Simulation summary

HSE06 on r2SCAN geometries gives a Zn atom (bonded to 5 O; to 4 O without the defect; 3.25 Å from the defect) at an O vacancy with one H 2.3 Å away (charge -1; as H on metal; the missing O was bonded to 1 In and 2 Ga; the metals nearest to the vacant site are Ga at 1.5 Å, Zn at 1.6 Å, Zn at 2.3 Å, Ga at 2.5 Å and Ga at 3.0 Å) in a-InGaZnO4 (remark: such values missed their lab check; a learned potential made the glass; metals trap two of the electrons, and in HSE06 such forms are almost never as stable as charge +1) a quadrupole coupling C_Q of ⁶⁷Zn of 15.9 MHz.
ωB97M-V/SMD//B3LYP-D4 with 12 explicit outer waters gives aqueous [MgBr(H2O)5]⁺ (octahedral, singlet) a total intrinsic atomic orbital charge on the outer waters of 0.35 e.
ωB97M-V/SMD//B3LYP-D4 with 12 explicit outer waters and a learned potential's vibrations predicts that the aqueous conversion of [Cu(C6H15NO3)(H2O)]²⁺ (trigonal bipyramidal, doublet, ligand bound by 3 alcohol OH and 1 amine N, protonated at coordinated alcohol O ×3) to [Cu(C6H15NO3)(H2O)3]²⁺ (octahedral, doublet, ligand bound by 2 alcohol OH and 1 amine N, protonated at alcohol O and coordinated alcohol O ×2) (balanced by liquid water; ligand, in any protonation state: triethanolamine) (remark: not checked against measurements; unsure by about 10 kJ/mol) has a standard Gibbs energy change at 25 °C of 8.0 kJ/mol.
HSE06-D3(BJ)//r2SCAN+rVV10 predicts that the etch step *AlF2 + *O + HF(g) + H2O(g) → *AlF2-F + *O-H + H2O(g) (HF splitting its H-F bond over AlF2 and O, with H2O as the proton's relay) on fluorinated (0001) surface of α-Al2O3, with terminal and bridging F at 5.1 and 5.1 nm⁻² respectively (supercell cross-section 1.37 nm²) (remark: not checked against measurements; a barrierless path may exist; a better way to the gas may need less; a higher saddle may lie on the way; no saddle was found; other bonds change too; the product isn't quite the equation's) has an activation barrier (from the start of the path) of 1.79 eV.
r2SCAN on HSE06 geometries gives the Mg_Si-Ti_Si complex in beta-Si3N4 (charge -1, spin 1/2, about C1 symmetry, nucleus: N with 3 Si at 1.74 to 1.76 Å, 2.86 Å from the atom with the most spin) a quadrupole coupling eQVzz/h of ¹⁴N of -1.50 MHz and a net spin on the atom (in its Voronoi cell) of 0.086 electrons.
DD-RSH-CAM predicts that the point defect Re_Ga in monoclinic ordered Ga0.125Al0.875N (space group Cm) (ordered alloy) (remark: a charge may not be stable) has a lowest stable charge of -2 e.
BEEF-vdW on rescaled rev-vdW-DF2 geometries predicts that outward diffusion of B at the ferromagnetic Ni(111) surface (2.1 B atoms/nm², from its most stable site 2.15 to 4.3 Å deep to that up to 2.15 Å deep) (remark: not checked against measurements) has an overall barrier (without zero-point energy) of 1.39 eV.
HSE06 hybrid DFT gives the Pt_Si-Na_i complex in diamond cubic Si (charge 0, spin 1/2, about C1 symmetry, nucleus: Si with 3 Si at 2.28 to 2.50 Å, 1 Pt at 2.37 Å and 1 Na at 2.56 Å, 2.37 Å from the atom with the most spin) (remark: the ground state is unsure) a net spin on the atom (in its Voronoi cell) of 0.053 electrons, a net s spin on the atom (in its PAW sphere) of 0.003 electrons, a net p spin on the atom (in its PAW sphere) of 0.012 electrons and a net d spin on the atom (in its PAW sphere) of 0.003 electrons.
optB86b-vdW on r2SCAN geometries predicts that Re impurity in cubic ZrC (space group Fm-3m) (element-rich limits at μi = μi(pure element) or where a vacancy formation energy reaches zero, other compounds neglected) (remark: the same calculation in r2SCAN missed its lab check; this route is in doubt) has an equilibrium activation energy of diffusion by Zr vacancies, from its most stable site (Zr-rich) of 11.64 eV and an equilibrium activation energy of diffusion by Zr vacancies, from its most stable site (C-rich) of 10.45 eV.
HSE06 hybrid DFT gives an O vacancy in amorphous Ga-Sn oxide (Ga:Sn = 1:1) (Fermi level at the conduction band minimum, against ½O2) (remark: a learned potential made the glass; not checked against measurements) a standard deviation over sites of the formation energy (charge +2) of 0.86 eV.
r2SCAN meta-GGA predicts that an O atom (bonded to 4 In; 2.60 Å from the defect) at interstitial H (charge +1; as a hydroxyl; nearest metals Zn at 2.5 Å, In at 2.7 Å, In at 2.8 Å, In at 2.8 Å and In at 3.4 Å) in amorphous indium gallium zinc oxide with an atomic ratio of In:Ga:Zn = 10:1:1 (remark: such values missed their lab check; a learned potential made the glass) has a quadrupole coupling C_Q of ¹⁷O of 2.83 MHz and a field-gradient asymmetry η of 0.51.
HSE06 on r2SCAN+rVV10 geometries predicts that Pbca Hf0.5Zr0.5O2 with 3.12% Si cation-site substitution and 3.12% uncompensated O-site vacancies (fully relaxed Zr16Hf15SiO62 supercell, one special quasi-random structure) (remark: not checked against measurements; an electronic state is unsure) has an energy relative to the polar Pca21 phase of 5.3 meV per formula unit.
LAK on r2SCAN geometries predicts that an O atom (bonded to 3 In and 1 Zn; 3.99 Å from the defect) at interstitial H (charge -1; as H on metal; nearest metals In at 1.8 Å, Zn at 2.0 Å, Ga at 2.7 Å, In at 2.8 Å and Zn at 2.9 Å) in amorphous indium gallium zinc oxide with an atomic ratio of In:Ga:Zn = 3:1:2 (remark: such values missed their lab check; a learned potential made the glass; usually not the lowest form at this charge; includes a lasting rearrangement of the glass) has a quadrupole coupling C_Q of ¹⁷O of -1.48 MHz.
PBEsol on HSE06 geometries gives the F_O-Y_Zr complex in m-ZrO2 (charge -1, spin 1/2, on the O site with 3 Zr at a mean 2.09 Å, about C1 symmetry, nucleus: F with 2 Zr at 2.18 to 2.24 Å, 1 Y at 2.24 Å and 1 O at 2.51 Å, part of the defect, 2.18 Å from the atom with the most spin) a net spin on the atom (in its Voronoi cell) of 0.009 electrons.
ωB97X-D3(BJ) gives the entrance complex for the SiH2N(CH3)2 + HBr abstraction channel of the gas-phase Br + SiH3N(CH3)2 reaction (doublet state) an entropy at 298 K and 1 bar relative to the separated reactants of -121.1 J/(mol K), a N-Br distance (additional bond between the two reactants) of 2.52 Å, a N-Br Mayer bond order (additional bond between the two reactants) of 0.40, a total Hirshfeld charge on the first reactant's atoms of 0.22 e and a net spin population on the first reactant's atoms of 0.40.
r2SCAN meta-GGA predicts that O_i near the interfaces of the HfO2/SiO2/Si(001) stack (1.9 Å into the amorphous HfO2 from interface 2, the first interface of SiO2 with HfO2, bonded to 2 Hf + 1 O at charge 0, bonded to 3 Hf at charge -2, Fermi level at the VBM of Si, against O2 molecules) (remark: one site in one model; not checked against measurements) has a formation energy (charge 0) of 0.34 eV and a formation energy (charge -2) of -3.16 eV.